Simulation summary

According to DFT (r2SCAN), ThSeS [P2$_1$/m] has a Fröhlich hole–LO-phonon coupling constant α of 4.41, a hole Fröhlich polaron binding energy E$_{pol}$ of 142.2 meV, an average LO phonon energy of 30 meV, an electronic dielectric constant used for the polaron calculation of 5.15 and an ε$_{static}$ (polaron model input) of 12.1.
At the DFT (r2SCAN) level, SnSeS [P21/m] shows a Fröhlich hole–LO-phonon coupling constant α of 1.31, a hole Fröhlich polaron binding energy E$_{pol}$ of 40.0 meV, an average LO phonon energy of 30 meV, an electronic dielectric constant used for the polaron calculation of 7.07 and an ε$_{static}$ (polaron model input) of 13.6.